DFT results

r2SCAN predicts that NaAgCdS2 [P3m1] has an energy of formation of -0.75 eV per atom.
PBEsol+D3(BJ) gives Sr2CuBi [Fm-3m] (remark: doubtful: it includes the strain energy of another functional's geometry) an energy of formation of -0.46 eV per atom.
BEEF-vdW gives Ba2SrMgSe2S2 [P2/m] (superlattice with 2/2 periodicity) (remark: doubtful: it includes the strain energy of another functional's geometry) an energy of formation of -1.89 eV per atom.
HSE06 predicts that UPt4Sn [F-43m] (remark: doubtful: it includes the strain energy of another functional's geometry) has an energy of formation of -0.75 eV per atom.
SCAN+rVV10 predicts that Ba2PtAu [R3m] (remark: doubtful: it includes the strain energy of another functional's geometry) has an energy of formation of -0.72 eV per atom.
LDA predicts that Hf4Os2Al3In3 [P-6m2] (superlattice with 1/1 periodicity) (remark: doubtful: it includes the strain energy of another functional's geometry) has an energy of formation of -0.25 eV per atom.
N12 gives Li2AgAuP4 [P1] (2 + 2 superlattice) (remark: doubtful: it includes the strain energy of another functional's geometry) an energy of formation of -0.22 eV per atom.
SevenNet-l3i5 (machine-learned potential) gives MoNi3 [Pm-3m] an energy of formation of -0.02 eV per atom.
PBEsol predicts that Hf2TaNbCr8 [P-4m2] (superlattice with 2/2 periodicity) has an energy of formation of -0.10 eV per atom.
BEEF-vdW predicts that BeGa2Te4 [I-4] has an energy of formation of -0.34 eV per atom.
PBEsol gives ZrCuGa [P6_3/mmc] an energy of formation of -0.48 eV per atom.
PBEsol predicts that orthorhombic perovskite RbNbO3 has an energy of formation of -2.58 eV per atom.